Simulation summary

Within RS-DDH, rhombohedral BeCd₃S₂Se₂ [R3m] ((101̄0) in-plane biaxial strain of -0.5%) is found to have a calculated band gap of 2.02 eV.

orthorhombic Au₃Cu₅ [Cmmm] was studied in HISS, where its calculated band gap equals 0.00 eV.

trigonal KSrBiI₆ [P312] was studied in r2SCAN+SOC, where its calculated band gap equals 2.08 eV.

triclinic GaAsS₃Se [P1] was studied in HSE06 hybrid DFT, where its calculated band gap equals 2.46 eV.

Within HSE06 hybrid DFT, MoSi2-type Ti₂Pd ((110) in-plane biaxial strain of +0.75%) is found to have a calculated band gap of 0.00 eV.

Within HSE06+D3(BJ), monoclinic BaBi₂O₄ [C2/m] (P = 1.5 GPa) is found to have a calculated band gap of 3.56 eV.

tetragonal TaGe [I4₁/amd] was studied in HSE06 hybrid DFT, where its calculated band gap equals 0.00 eV.

tetragonal ZnWO₄ [I4₁/a] was studied in HSE06 hybrid DFT, where its calculated band gap equals 3.78 eV.

Within HISS, orthorhombic CoPtAl₂ [Pmc2₁] is found to have a calculated band gap of 0.00 eV.

Within r2SCAN+SOC, tetragonal Sc₂RuCd₂ [I4/mmm] is found to have a calculated band gap of 0.00 eV.

Within r2SCANh, orthorhombic CSi₁₁ [Pmm2] (remark: doubtful) is found to have a calculated band gap of 0.27 eV.

Within BEEF-vdW, orthorhombic Ga₄AlP₄As [Imm2] (under biaxial strain of +1.6% in the (010) plane, other dimensions fixed) is found to have a calculated band gap of 1.10 eV.

rhombohedral In₃Se₂SF₃ [R32] was studied in r2SCAN meta-GGA, where its calculated band gap equals 1.27 eV.

Within r2SCAN meta-GGA, AlAu3 [Pm-3m] is found to have a calculated band gap of 0.00 eV.

Within PBEsol0+SOC, orthorhombic Ba₄SbCl₅ [Immm] is found to have a calculated band gap of 2.45 eV.

trigonal TiV₂RuN₄ [P3̄m1] was studied in HSE06 hybrid DFT, where its calculated band gap equals 0.00 eV.

CsBi2F7 [Cmmm] was studied in r2SCAN meta-GGA, where its calculated band gap equals 4.19 eV.

Within DFT (PBEsol), rhombohedral CsTl₂InCl₆ [R3] is found to have a calculated band gap of 3.16 eV.

chalcopyrite CuGaSe₂ ((110) in-plane biaxial strain of +0.75%) was studied in HSE06 hybrid DFT, where its calculated band gap equals 1.33 eV. In the lab, unstrained CuGaSe2 (chalcopyrite, I-42d) shows a band gap of 1.7 eV.

tetragonal ordered BaSe₀.₇₅Te₀.₂₅ [I4/mmm] was studied in r2SCAN meta-GGA, where its calculated band gap equals 2.24 eV.

orthorhombic ordered Zn₀.₂₅Cd₀.₇₅Te [Amm2] was studied in r2SCAN+rVV10, where its calculated band gap equals 1.30 eV.

monoclinic K₂CaPbO₄ [P2/m] was studied in DD-RSH-CAM+SOC, where its calculated band gap equals 3.77 eV.

Within HSE12s, orthorhombic SrPtGaSn₂ [Fmm2] is found to have a calculated band gap of 0.00 eV.

Within BEEF-vdW, orthorhombic Hf₄Sn₂Bi₅Sb [Fmm2] is found to have a calculated band gap of 0.00 eV.

hexagonal CaMg₃ [P6₃/mmc] was studied in N12-SX, where its calculated band gap equals 0.00 eV.

Within HSE06 hybrid DFT, AgNO3 [R-3c] is found to have a calculated band gap of 3.65 eV.

Within HSE06 hybrid DFT, rhombohedral Ir₂Zn₃ [R3̄m] is found to have a calculated band gap of 0.00 eV.

Within GLLB-SC, monoclinic Zr₂PbGeS₆Se₂ [Cm] is found to have a calculated band gap of 1.08 eV.

Within DFT-LDA, monoclinic InGaAl₂P₂Sb₂ [P2] is found to have a calculated band gap of 0.27 eV.

Within DFT-LDA, rhombohedral Pb₂Cd₂S₃Se [R3̄m] is found to have a calculated band gap of 0.35 eV.

Within HSE06 hybrid DFT, tetragonal Ca₃SbIBr₂ [P4/mmm] is found to have a calculated band gap of 2.24 eV.

Within HSEsol, wakefieldite (YVO₄) (+1.5% axial strain in the [001] direction) is found to have a calculated band gap of 4.33 eV. In experiments on unstrained YVO4 (I41/amd), the band gap is 3.7 eV (phosphor host, Eu activated).